Calculated properties

Crystal, Symmetry, Theory, Remark, "Near-Fermi-level density of states (DOS, window half-width ≈ 0.2 eV) [states/eV per atom]"
Pt7Al, Fm-3m, r²SCAN, doubtful, 1.046